| compound | case | functional | result |
|---|---|---|---|
| indium and lanthanum co-doped zinc blende AlN, 4.17 at.% In and 4.17 at.% La on the cation sublattice | stress-free, one quasi-random Al44In2La2N48 cell | r2SCAN+rVV10 | effective coordination number of N 3.8; mean bond length around N 1.906 angstrom |
| Mg/Hf co-substituted AlN in the layered hexagonal phase, kept flat, with cation-site fractions of 8.33% and 8.33%, respectively | clamped to the wurtzite phase's (0001) plane at -2% biaxial strain, one quasi-random Al40Mg4Hf4N48 cell | r2SCAN+rVV10 | effective coordination number of N 3.3; mean bond length around N 1.810 angstrom |
| beryllium and germanium co-doped zinc blende GaN, 12.5 at.% Be and 12.5 at.% Ge on the cation sublattice | stress-free, one quasi-random Ga36Be6Ge6N48 cell | r2SCAN+rVV10 | effective coordination number of N 3.9; mean bond length around N 1.909 angstrom |
| Mg/W co-doped rocksalt AlN with 12.5% Mg and 4.17% W on the cation sites | stress-free, one quasi-random Al40Mg6W2N48 cell | r2SCAN+rVV10 | effective coordination number of N 5.8; mean bond length around N 2.036 angstrom |
| magnesium and molybdenum co-doped zinc blende AlN, 6.25 at.% Mg and 2.08 at.% Mo on the cation sublattice | stress-free, one quasi-random Al44Mg3MoN48 cell | r2SCAN+rVV10 | effective coordination number of N 3.9; mean bond length around N 1.897 angstrom |
| Li/Si co-substituted GaN in the layered hexagonal phase, kept flat, with cation-site fractions of 12.5% and 25%, respectively | stress-free, one quasi-random Ga30Si12Li6N48 cell | r2SCAN+rVV10 | effective coordination number of N 3.7; mean bond length around N 1.898 angstrom |
| wurtzite GaN with Be on 25% of the cation sites and Zr on 25% of the cation sites | stress-free, one quasi-random Ga24Be12Zr12N48 cell | r2SCAN+rVV10 | effective coordination number of N 3.6; mean bond length around N 1.921 angstrom |
| (Ca, O)-codoped zb-Al₀.₇₅Sc₀.₂₅N (Ca on 4.17% of cation sites, O on 4.17% of anion sites) | stress-free, one quasi-random Al34Sc12Ca2N46O2 cell | r2SCAN+rVV10 | effective coordination number of N 3.8; mean bond length around N 1.939 angstrom; effective coordination number of O 3.3; mean bond length around O 1.916 angstrom |
| Sr/Hf co-doped rocksalt AlN with 12.5% Sr and 12.5% Hf on the cation sites | stress-free, one quasi-random Al36Sr6Hf6N48 cell | r2SCAN+rVV10 | effective coordination number of N 4.3; mean bond length around N 2.026 angstrom |
| zinc blende AlN with B on 8.33% of the cation sites and La on 8.33% of the cation sites | stress-free, one quasi-random Al40B4La4N48 cell | r2SCAN+rVV10 | effective coordination number of N 3.3; mean bond length around N 1.835 angstrom |
| Be/Hf co-substituted GaN in the layered hexagonal phase, kept flat, with cation-site fractions of 12.5% and 12.5%, respectively | stress-free, one quasi-random Ga36Be6Hf6N48 cell | r2SCAN+rVV10 | effective coordination number of N 3.4; mean bond length around N 1.924 angstrom |
| Mg/Ta co-substituted GaN in the layered hexagonal phase, kept flat, with cation-site fractions of 8.33% and 4.17%, respectively | stress-free, one quasi-random Ga42Mg4Ta2N48 cell | r2SCAN+rVV10 | effective coordination number of N 3.7; mean bond length around N 1.959 angstrom |